{"formula": "Ba3Al2ZrO8", "sg": "Cm", "xc": "GGA-PBEsol", "mean distance from the Zr site to its 5 nearest neighbours [Å]": 2.251}
{"formula": "HfZr2GeO8", "sg": "No. 6", "xc": "GGA-PBEsol", "mean distance from the Zr site to its 5 nearest neighbours [Å]": 2.027}